Computed values

Q: What does rev-vdW-DF2 on r2SCAN+rVV10 geometries give for one triplet O2 molecule in amorphous SiO2 of low density (at one cell's bottleneck, centred 3.19 Å from the nearest atom of the undisturbed glass, closest contact O to O 3.19 Å) (remark: not checked against measurements; the glass is a bond-switching model; the search can miss sites where the gas takes an electron or reacts; what the saddle joins is unconfirmed; the top is approximate, as no saddle converged)?
A: The energy barrier for permeation from the gas phase to the highest saddle point on the most favourable path through the glass is -0.14 eV and the migration energy Em (deepest site to the peak of the lowest-barrier path across the glass) is 0.10 eV.